Computed values

Within DFT-PBE, Cu2MgSnS4 in P-3m1 (at 6 GPa) is found to have a density of states within about 0.2 eV of the Fermi level of 0.468 states/eV per atom.